monoclinic SrTaH7 (P21/m, #11) (under 12 GPa pressure) was studied in HSE06, where its theoretical VBM–CBM gap equals 1.76 eV. Within HSE06, monoclinic WMo2TaO8 (P2/m, #10) ([100], [001] shear strain component = +3.38%) is found to have a theoretical VBM–CBM gap of 0.00 eV. Within AM05, CoNi6Sb (P4/mmm) is found to have a theoretical VBM–CBM gap of 0.00 eV. Within HSE06+D3, As4Te3S3 (Cm) (+1.2% biaxial strain in the (001) plane) is found to have a theoretical VBM–CBM gap of 1.13 eV. Within PBEsol, Rh (Fm-3m) (+1.2% uniaxial strain along [111]) is found to have a theoretical VBM–CBM gap of 0.00 eV. Experiment gives unstrained Rh (Fm-3m) a band gap of 0 eV (a metal, no gap). C2H18CdN2O12S2 (P-1) (at 1 GPa) was studied in evGW0@r2SCAN, where its theoretical VBM–CBM gap equals 8.28 eV. Within optB88-vdW, Rb2CaMgBi2 (P-4m2) is found to have a theoretical VBM–CBM gap of 0.55 eV. Within GW (G₀W₀@HSE06), orthorhombic ZrSeTe (I212121, #24) (-0.5% axial strain in the [010] direction) is found to have a theoretical VBM–CBM gap of 2.25 eV. tetragonal BaMn2Sn2 (I4/mmm, #139) was studied in PBEsol+DMFT, where its theoretical VBM–CBM gap equals 0.00 eV. Within PBEsol, tetragonal Rb2MoOCl5 (I4mm, #107) (at the lattice parameters of Cs2MoOCl5) is found to have a theoretical VBM–CBM gap of 0.58 eV. tetragonal AgCdHgBSe4 (I-4, #82) (+3% axial strain in the [100] direction) was studied in HSE06, where its theoretical VBM–CBM gap equals 0.82 eV. Cs2AgBiCl6 double perovskite ((001) in-plane biaxial strain of -2.25%, no out-of-plane cell relaxation) was studied in DSH, where its theoretical VBM–CBM gap equals 3.82 eV. Experimentally, unstrained Cs2AgBiCl6 (double perovskite, Fm-3m) has a band gap of 2.77 eV. tetragonal CoRu2Ni3Si6 (P4mm, #99) was studied in HSE06, where its theoretical VBM–CBM gap equals 0.00 eV. trigonal Ti2Ta2SSe7 (P3m1, #156) (at the lattice parameters of Hf2Ta2SSe7) was studied in HSE06+D3(BJ), where its theoretical VBM–CBM gap equals 0.00 eV. Within LDA, tetragonal Zn4SSe2Te (P-4m2, #115) is found to have a theoretical VBM–CBM gap of 0.96 eV. cubic TaCo (Pm-3m, #221) (-3% (001) biaxial strain) was studied in HSE06 (remark: not the ground state), where its theoretical VBM–CBM gap equals 0.00 eV. Within HSE06, cubic IrRu7 (Fm-3m, #225) is found to have a theoretical VBM–CBM gap of 0.00 eV. Within PBEsol, V7Mo2 (C2/m) (+2.25% biaxial strain in the (100) plane) is found to have a theoretical VBM–CBM gap of 0.00 eV. Within vdW-DF-C09, monoclinic Ti2PtSe6 (C2/m, #12) (under 3 GPa pressure) is found to have a theoretical VBM–CBM gap of 0.00 eV. tetragonal Lu5Se4P (I4/mmm, #139) was studied in LDA, where its theoretical VBM–CBM gap equals 0.00 eV. Within SCAN, rhombohedral Zr2AgGa3 (R-3m, #166) is found to have a theoretical VBM–CBM gap of 0.00 eV. Within r2SCAN, orthorhombic Pb3ZnS4 (Pmm2, #25) is found to have a theoretical VBM–CBM gap of 0.82 eV. Within r2SCAN+rVV10, monoclinic NiAgCu6 (P2/m, #10) (under 5 GPa pressure) is found to have a theoretical VBM–CBM gap of 0.00 eV. Within LDA, trigonal Ta2TiNb3C6 (P3m1, #156) is found to have a theoretical VBM–CBM gap of 0.00 eV. La4Pd3Rh (P-1) (+1% biaxial strain in the (001) plane) was studied in PBEsol, where its theoretical VBM–CBM gap equals 0.00 eV. monoclinic C14H10Br2 (P21/c, #14) (under 1.5 GPa pressure) was studied in HSE06+D3, where its theoretical VBM–CBM gap equals 4.50 eV. Within HSE06+D3(BJ), triclinic C6H8N3O5Re (P-1, #2) (under 6 GPa pressure) is found to have a theoretical VBM–CBM gap of 4.06 eV. monoclinic C4H5F2NO2 (P21/c, #14) (under 3 GPa pressure) was studied in r2SCAN+D3(BJ), where its theoretical VBM–CBM gap equals 6.10 eV. monoclinic In5GaAl2N2P6 (Cm, #8) (+2% axial strain in the [001] direction) was studied in HSE06, where its theoretical VBM–CBM gap equals 0.00 eV. Within GW (G₀W₀@r2SCAN), orthorhombic Cr2OSBr2 (Pmmn, #59) (under 1.5 GPa pressure) is found to have a theoretical VBM–CBM gap of 2.10 eV. tetragonal ordered In0.5Al0.5P (P-4m2, #115) (ε = +3% along [001], all other strain components zero) was studied in r2SCAN, where its theoretical VBM–CBM gap equals 1.86 eV. As measured, In0.5Al0.5P (alloy, F-43m) has a smallest direct gap of 2.61 eV (film, 6e+17 carriers per cm³, p-type cladding layer in laser structure, photoreflectance). Within r2SCAN+D4, tetragonal O (I4/mmm, #139) is found to have a theoretical VBM–CBM gap of 0.00 eV.